Computed values

aluminum nitride, Hf replacing Al (Hf_Al), charge -1, spin 1, about Cs symmetry, nucleus: Al with 4 N at 1.84 to 1.91 Å, 5.25 Å from the atom with the most spin; PBEsol on HSE06 geometries (remark: the ground state is unsure; the isotropic part lacks core polarization); ²⁷Al isotropic hyperfine coupling constant: 36.7 MHz; ²⁷Al dipolar hyperfine coupling b (A∥ = a_iso + 2b): 1.15 MHz